First-principles data

compound & symmetry & case & method & remark & result \\
\hline
amorphous InGaZnO4 with 6.9 OH per nm² & - & band of the Al-O stretch of OH bonded to Al and In (mixed with the symmetric Al-C stretch of CH3 bonded to Al; 2 modes per cell) at the reacting site after the step O-H* + AlMe3 → O-AlMe2* + CH4, 1.2 nm² cell & r2SCAN+rVV10 & such values missed their lab check in r2SCAN+rVV10; one small patch, and a learned potential made the glass; the product may have lower forms & intensity-weighted ⟨ν̃_harm⟩ 524 1/cm; harmonic frequency of the deuterated isotopologue (D replacing H) 495 1/cm \\
h-BN & P63/mmc & C on B's site next to N on B's site, at the measured lattice, charge 0, spin 1/2, about C1 symmetry, nucleus: B with 3 N at 1.46 to 1.48 Å, 2.5 Å from the atom with the most spin & r2SCAN on HSE06 geometries & - & CQ(¹¹B) 3.26 MHz; integrated spin magnetization in the atom's Voronoi volume 0.051 electrons \\
second transition state in the aqueous cleavage of the Si-O bond of Si(CF3)(OH)2-OSiH3 (a cluster model of a low-k film or a silane's monolayer) by acid hydrolysis with H3O⁺ & - & 3 further explicit waters, etchant at 1 mol/L, associative path; at this point: H transfer & B3LYP-D4/C-PCM & - & Si–O distance to the leaving group 1.809 Å; unsigned wavenumber of the imaginary mode 522 1/cm \\
α-quartz SiO2 & P3221 & C on O's site next to interstitial Li, net spin 2 μB at charge +1 and 1 μB at charge 0, in a metastable form at charge +1 & HISS & the pair isn't bound at some charges; this method missed its lab check & (1+/0) defect level above the top of the valence band 2.44 eV; (1+/0) defect level below the bottom of the conduction band 6.54 eV \\
the gas-phase protolysis Sn(CH3O)(CH3)3 + CH3OH → Sn(CH3O)2(CH3)2 + CH4 & - & - & CCSD(T)//ωB97X-D3(BJ) & the same calculation in ωB97M-V missed its lab check on activation energies; its basis overbinds saddles with such heavy atoms, so the barrier is probably too low & ΔH‡ (298 K, singlet path, vs. separated reactants) 107.9 kJ/mol \\
interstitial C near SiO2 on the (0001)/(000-1) faces of 4H-SiC, model 3 & - & 4.9 Å into the amorphous SiO2 from interface 1, the Si face, (0001), of 4H-SiC against SiO2, bonded to 1 O + 1 Si at charge +2, bonded to 1 O + 2 Si at charge -1 & TASK & one site in one model; one charge is only metastable; includes a wider rearrangement of the stack; the same calculation in HSE06 missed its lab check & thermodynamic transition level ε(+1/0) relative to the 4H-SiC valence band maximum -0.44 eV \\
the reaction SiCl3N(C(CH3)(NCH3))(CH3)* → Me-amd* + SiCl3* on Ni/Si-terminated NiSi(010) (axes b < a < c) & - & Me-amd: N,N'-dimethylacetamidinate & harmonic transition-state theory on RPBE//rev-vdW-DF2 & may include a sideways shift of the top layer, which this method favours; the saddle is mainly another motion than the bond's breaking & log10 of the reactive sticking coefficient at 300 °C -20.5 \\
Mo(CH2CHCHCH2)3* → Mo(CH2CHCHCH2)2(CH2CHCHCH)* + H* on Mo(110) already carrying 1.7 × 10¹⁴ CH2CHCHCH2/cm² & - & 1.75 nm² cell & harmonic transition-state theory on rev-vdW-DF2 & this method missed its lab check on clean surfaces' barriers; may be too fast, as any rise to the separated fragments isn't counted & log10 of the forward rate constant in s⁻¹ at 200 °C 12.3; log10 of the forward rate constant in s⁻¹ at 300 °C 12.5; log10 of the forward rate constant in s⁻¹ at 400 °C 12.6 \\
hydroxylated monoclinic HfO2(-111) with 2.3×10¹⁴ cm⁻² terminal and 2.3×10¹⁴ cm⁻² bridging OH groups & - & reaction O-H* + Sb(OEt)3 → O-Sb(OEt)2* + EtOH (first ligand exchange), 1.31 nm² cell & RPBE//r2SCAN+rVV10 & r2SCAN+rVV10 missed its lab check on barriers; other bonds change too; the path ends above the lowest product, and the step's own rise may be far lower; the saddle may be that of another motion & overall reaction barrier, maximum energy rise from any state to a subsequent state, including product desorption 0.43 eV \\
amorphous GaZnO_x (Ga/Zn = 5/1) & - & O atom (neighbours Ga at 1.85 Å (which has 5 O), Ga at 1.90 Å (3 O), Zn at 1.97 Å (5 O); 3.24 Å from the defect) at an O vacancy (charge 0; the missing O was bonded to 3 Ga; nearest metals Ga at 1.5 Å, Ga at 1.7 Å, Ga at 2.9 Å, Ga at 3.0 Å and Zn at 3.5 Å) & LAK on r2SCAN geometries & such values missed their lab check; a learned potential made the glass & electric quadrupole coupling constant C_Q of the O-17 nucleus 5.50 MHz; EFG asymmetry parameter η 0.39 \\
reaction WH2Cp2* → WH2(Cp)* + (Cp)* on W(110) & - & - & r2SCAN+rVV10//rev-vdW-DF2 & the same calculation in rev-vdW-DF2 missed its lab check; an adsorbate's ring lies on the surface, and has nearly left its metal; the barrier may be too low, as DFT didn't follow the whole path; the barrier may be far too high, as the path may not begin at the reactant's lowest pose; it probably has a faster way to split & activation energy from the adsorbed reactant 0.41 eV \\
reaction Ru(CH2CHCHCH2)(PhEt)* → Ru(PhEt)* + CH2CHCHCH2* on Ru(0001) precovered with 7.5 CO per nm² & - & 1.59 nm² cell, PhEt: ethylbenzene & RPBE//rev-vdW-DF2 & an adsorbate's ring lies on the surface, and has nearly left its metal; an adsorbed state may be short-lived; a lower path may have been missed; only an estimate, as no saddle converged; the reactant is unbound in this method, so this means little & activation energy from the adsorbed reactant 0.37 eV \\
wurtzite aluminium nitride & - & Ca_Al center, charge +1, spin 1, about Cs symmetry, nucleus: Al with 4 N at 1.87 to 1.90 Å, 4.54 Å from the atom with the most spin, mean of 2 alike & PBEsol on HSE06 geometries & - & ²⁷Al quadrupolar coupling constant -2.21 MHz; integrated spin magnetization in the atom's Voronoi volume 0.005 electrons \\
3C-carborundum & - & Ag_Si center, 3C polytype, charge -1, spin 1, about C3v symmetry, nucleus: Si with 4 C at 1.84 to 1.90 Å, 1.84 Å from the atom with the most spin, mean of 6 alike & HSE06 & - & integrated spin magnetization in the atom's Voronoi volume 0.014 electrons; Ns↑ − Ns↓ in the atom's PAW sphere -0.002 electrons; l = 1 component of the spin population in the atom's PAW sphere -0.004 electrons; d-orbital spin population in the atom's PAW sphere 0.010 electrons \\
(0001) β-Si3N4 bearing 6.0 Si-H bonds and 6.0 NH groups per nm² & - & etch step (*N)2(*NH)SiH + HCl(g) → (*N)(*NH)SiHCl + *NH (HCl breaking the Si-N back bond (to *N)), 1.50 nm² cell & transition-state theory on rev-vdW-DF2//r2SCAN+rVV10 & r2SCAN+rVV10 missed its lab check on barriers & log10 of the rate of passage through the TS in s⁻¹ per free site from the gas-phase reactant at 1 Torr and 25 °C -15.1; log10 of the rate of passage through the TS in s⁻¹ per free site from the gas-phase reactant at 1 Torr and 250 °C -7.6; log10 of the rate of passage through the TS in s⁻¹ per free site from the gas-phase reactant at 1 Torr and 600 °C -3.5; log10 of the forward rate constant (s⁻¹) at 25 °C, starting from the adsorbed reactant -10.5; log10 of the forward rate constant (s⁻¹) at 250 °C, starting from the adsorbed reactant -0.9; log10 of the forward rate constant (s⁻¹) at 600 °C, starting from the adsorbed reactant 4.2 \\
gaseous ScEt2(OH) & - & name: diethyl(hydroxo)scandium & PBE0-D3(BJ)//ωB97X-D3(BJ) & not checked against measurements & ionisation energy (vertical) 7.74 eV; AIE 7.15 eV; adiabatic electron affinity (rearranged anion) 0.39 eV; vertical detachment energy of the isomerized anion 0.78 eV \\